Computed values

## Ti2AlC MAX phase (P63/mmc), Ir substituting for Al, 25% Ir
r²SCAN results
lattice parameter a: 3.030 Å
lattice parameter c: 13.60 Å
average distance from the dopant site to its 12 nearest neighbors: 2.873 Å
relative change in volume per atom: -2.421 %

## SnGe13 (P1), point defect Sb_{Ge} (site 12 of 13), 1/26 substitution
GGA-PBEsol results
DOS within ~0.4 eV of EF: 0.193 states/eV per atom

## Pt13Ag3 (Amm2), neutral Pt-on-Ag antisite (next to 2 Ag and 10 Pt), 32-atom cell
HSE results
DOS within ~0.4 eV of EF: 0.936 states/eV per atom

## Zn6Sb3AsO12 (Pc)
DD-RSH-CAM results
calculated band gap Eg: 5.62 eV

## SrLu2F8 (C2/m)
GGA-PBEsol results
energy at which optical absorption first reaches 10 per micrometre: 7.843 eV
589 nm reflectivity: 6.019 %
refractive index at 589 nm: 1.650
imaginary refractive index (589 nm): 0.000
refractive index at 193 nm: 1.850
imaginary refractive index (193 nm): 0.000

## perovskite YFeO3
r²SCAN results
DOS within ~0.4 eV of EF: 0.316 states/eV per atom
spin polarization near the Fermi level: -32.25 %
largest local magnetic moment (spin contribution): 3.887 Bohr magnetons

## CeNiBi (F-43m)
PBEsol+SOC results
net magnetic moment μ: 0.27 μB/atom

## TaV2C2 (R-3m), point defect Zr_{V}, 1/14 substitution
r²SCAN results
DOS within ~0.4 eV of EF: 0.485 states/eV per atom

## Zn2MnPN4 (Fmm2), point defect In_{Zn}, 1/8 substitution
r²SCAN results
lattice parameter a: 6.390 Å
lattice parameter b: 6.391 Å
lattice parameter c: 8.596 Å
average distance from the dopant site to its 4 nearest neighbors: 2.112 Å
relative change in volume per atom: 2.756 %

## MgZr4Cu (P4/mmm), point defect Zr_{Cu}^0, 24-atom supercell, elemental reference states
WC results
remark: doubtful: it includes the strain energy of another functional's geometry
formation energy E_f: 1.46 eV

## ordered GeSe0.5Te0.5, 2D sheet, in-plane strain εxx = εyy = +0.75%
r²SCAN results
remark: doubtful
ionization potential (IP): 4.29 eV

## InGaAl3Sb5 (Imm2), (0 1 0)-oriented surface, 8.8-Å-thick slab
GGA-PBEsol results
ionization potential (IP): 4.71 eV

## CaAu6Zn6 (C2/m), point defect Ga_{Zn} (site 2 of 2), 1/12 substitution
GGA-PBEsol results
DOS within ~0.4 eV of EF: 0.283 states/eV per atom

## NiAu2In (P4/mmm)
r2SCAN+rVV10 results
DOS within ~0.4 eV of EF: 0.445 states/eV per atom

## Sr5As3 (P6_3/mcm), point defect Ca_{Sr} (3-fold site), 1/20 substitution
GGA-PBEsol results
DOS within ~0.4 eV of EF: 0.269 states/eV per atom

## La6MoO12 (R-3), point defect S_{O} (next to 1 Mo), 8.33% S-doped
DD-r2SCANH results
calculated maximum gap around the Fermi energy: 3.839 eV
calculated gap between the highest occupied and lowest unoccupied levels: 3.839 eV

## SnGe2C2Si7 (Cm)
PET-OMat-S (machine-learned potential) results
formation energy: 0.27 eV atom⁻¹

## TaV2Si6 (C222)
GGA-PBEsol results
calculated band gap Eg: 0.00 eV

## Ti4TaRu (C2/m), (1 1 0)-oriented surface, 11.6-Å-thick slab
optB88-vdW results
DOS within ~0.2 eV of EF: 1.327 states/eV per atom

## rhombohedral BiAlO3, point defect Nb_{Bi}, 1/8 substitution
r²SCAN results
lattice parameter a: 5.351 Å
lattice parameter c: 13.31 Å
average distance from the dopant site to its 6 nearest neighbors: 2.232 Å
relative change in volume per atom: -1.138 %

## Ba4AgIn (P4/mmm), (1 0 1)-oriented surface, 7.9-Å-thick slab
HISS results
workfunction: 2.38 eV

## Y3Ru3Ga8 (C2/m), point defect Pt_{Ru} (4-fold site), 1/6 substitution
GGA-PBEsol results
DOS within ~0.4 eV of EF: 0.500 states/eV per atom

## BaCdOS, (11-20) film, about 8 Å thick (on the ordered crystal's own axes)
SG4 results
CBM depth below vacuum: 2.29 eV

## Sc4P3Te (P6_3/mmc), point defect Ta_{Sc} (3-fold site), 12.5% Ta-doped
AM05 results
DOS within ~0.4 eV of EF: 0.324 states/eV per atom